First-principles data

According to WC, SnSiC2 in P3m1 (P3m1 order with 12% unlike pairs) (remark: doubtful: it includes the strain energy of another functional's geometry) has a configurational energy relative to the ordered P3m1 structure containing 25% unlike pairs of 6.463 meV per atom.
At the PBEsol level, TiSiC2 in P3m1 (P3m1 order with 38% unlike pairs) (remark: doubtful: it includes the strain energy of another functional's geometry) shows a configurational energy relative to the ordered P3m1 structure containing 25% unlike pairs of 18.21 meV per atom.